Calculated properties

HSE06 hybrid DFT gives tetragonal SrGaSi [I41md, tetragonal] a density of states within about 0.4 eV of the Fermi level of 0.344 states/eV per atom.
r2SCAN meta-GGA predicts that a neutral Y-on-In antisite in Y3NiIn3Si2 [P31m] (27-atom cell) has a density of states within about 0.4 eV of the Fermi level of 0.460 states/eV per atom.